Simulation summary

Cr2Zn (I4/mmm) was studied in PET-OMat-S (machine-learned potential) (remark: not the ground state; without LO-TO splitting), where its ω_max(Γ) equals 248 cm^-1.

Within DFT (PBEsol), stannite-type InZn2CuS4 (remark: without LO-TO splitting) is found to have an ω_max(Γ) of 335 cm^-1.

Within PET-MAD-S 1.6 (machine-learned potential), Zn7Al (Fm-3m) (remark: without LO-TO splitting) is found to have an ω_max(Γ) of 261 cm^-1.

Within r2SCAN meta-GGA, hexagonal Fr6O2IBr (P-6m2, No. 187) (remark: without LO-TO splitting) is found to have an ω_max(Γ) of 302 cm^-1.

Within SevenNet-0+D3(BJ) (machine-learned potential), hexagonal CaRbCO3F (P-6m2, No. 187) (remark: without LO-TO splitting) is found to have an ω_max(Γ) of 1418 cm^-1.

Within PET-OMat-S (machine-learned potential), Cd3ZnSe3Te (Pm) (remark: without LO-TO splitting) is found to have an ω_max(Γ) of 195 cm^-1.

Within DFT (PBEsol), orthorhombic MgHgSe2 (Pmc2_1, No. 26) (remark: without LO-TO splitting) is found to have an ω_max(Γ) of 278 cm^-1.

tetragonal RuSc2Mg (P4/mmm, No. 123) was studied in DFT-LDA (remark: without LO-TO splitting), where its ω_max(Γ) equals 288 cm^-1.

rhombohedral Y2TeS (R3m, No. 160) was studied in DFT (PBEsol) (remark: without LO-TO splitting), where its ω_max(Γ) equals 313 cm^-1.

Within PET-OMat-S (machine-learned potential), W2Ru3Ir3 (P-6m2) (remark: without LO-TO splitting) is found to have an ω_max(Γ) of 241 cm^-1.

Within SevenNet-0 (machine-learned potential), tetragonal InZn2Y3 (P4/mmm, No. 123) (remark: without LO-TO splitting) is found to have an ω_max(Γ) of 126 cm^-1.

Within r2SCAN meta-GGA, monoclinic BiYNa2Te3Se (Pm, No. 6) (remark: without LO-TO splitting) is found to have an ω_max(Γ) of 181 cm^-1.